Compound, Space group, Theory, Calculated band gap [eV]
cubic HgMgCs2F6, "Fm-3m, cubic", r2SCAN+rVV10, 3.74